First-principles data

crystal & space group & method & remark & maximum zone-center phonon frequency (no LO-TO splitting) [cm⁻¹] \\
\hline
Nb2Mo3Ru3 & Cmmm & PET-OMat-S (machine-learned potential) & without LO-TO splitting & 234 \\
LuSbO4 & I41/amd & PBEsol & without LO-TO splitting & 808 \\
Sb2TeO6 & Ccce & SevenNet-l3i5 (machine-learned potential) & without LO-TO splitting & 700 \\
Ge7S3SeTe3 & R3m & SevenNet-0 (machine-learned potential) & without LO-TO splitting & 218 \\